{"formula": "gaseous CH3CCl3", "case": "name: 1,1,1-trichloroethane", "xc": "r2SCAN-D4//ωB97X-D3(BJ)", "remark": "this method's mean absolute error is over its lab check's limit", "vertical ionization energy [eV]": 10.55}